Computed values

MACE-MPA-0 (machine-learned potential) predicts that rock-salt SiC (Fm-3m) has a formation energy per atom of 0.49 eV per atom. As measured, SiC (phase not stated) has a formation enthalpy of -65.3 kJ/mol, or -0.338 eV/atom (298 K).